DFT results

1. Bi$_{2}$Sb$_{2}$SeTe$_{2}$S$_{3}$, Si$_{\mathrm{Sb}}$ (3-fold site) in a sheet, 25% Si doping: PBE+D3 electron affinity 4.91 eV
2. BaAu$_{2}$PbO$_{4}$ [C2/m], (010) face, 3.8 Å thick: r²SCAN electron affinity 4.84 eV
3. wurtzite aluminum monophosphide [P6$_{3}$mc], (10$\bar{1}$0) face, 16.7 Å thick: PBE0@PBE electron affinity 3.30 eV
4. InAlS$_{3}$ [Cm], free-standing 2D crystal, 3L: PBE+D3(BJ) (remark: doubtful) electron affinity 5.47 eV
5. Ca$_{3}$In$_{2}$As$_{4}$ [Pnnm], (001) face, 4.3 Å thick: GGA-PBEsol electron affinity 3.50 eV
6. Te$_{8}$Se [C2], (100) face, 11.1 Å thick: GGA-PBEsol electron affinity 4.22 eV
7. In$_{3}$GaSe$_{4}$ [P2$_{1}$/m], free-standing 2D crystal, 1 monolayer: HSE06@PBE (remark: doubtful) electron affinity 4.16 eV
8. CdBiO$_{2}$Cl [P2$_{1}$/m], free-standing 2D crystal, 1 monolayer: HSE06@PBE electron affinity 3.53 eV